DFT results

Compound, System, Method, Mean Born effective charge of Gd [e], Mean Born effective charge of Hf [e], Mean Born effective charge of Zr [e], Mean Born effective charge of Ti [e], Mean Born effective charge of O [e]
"tetragonal (P42/nmc) Hf0.5Zr0.5O2 with Gd on 6.25% of the cation sites, Ti on 3.12% of the cation sites and compensating vacancies on 1.56% of the O sites", "stress-free, one quasi-random Zr15Hf14Gd2TiO63 cell", r2SCAN+rVV10, 4.07, 5.32, 5.37, 4.93, -2.67